{"formula": "gaseous Y(iPr)Cl2", "case": "name: dichloro(isopropyl)yttrium", "xc": "ωB97X-D3(BJ)", "Y-C distance (center to ligand) [Å]": 2.263, "Y-Cl distance (center to ligand) [Å]": 2.462, "smallest C-Y-Cl angle [degrees]": 116, "largest C-Y-Cl angle [degrees]": 117, "Cl-Y-Cl angle [degrees]": 121}